compound	space group	functional	remark	directionally averaged hole effective mass (harmonic mean) [mₑ]
Ca4Cl5F3	Pm	DFT-PBEsol	doubtful	3.218
GaAlInB2N5	Cm	DFT (LDA)	-	0.966
RbNa2Sc3Te6	Cm	DFT-r2SCAN	-	0.335
Ba2ZnAsP	Ima2	WC	doubtful	0.446
LiGaC	F-43m	DFT-r2SCAN	-	0.277
ZrTaO4F	P2221	TM	doubtful	1.902
Pb2MgSnTe4	P2/m	HLE17	-	0.121
Rb2HOCl	P21/m	DFT (LDA)	doubtful	2.872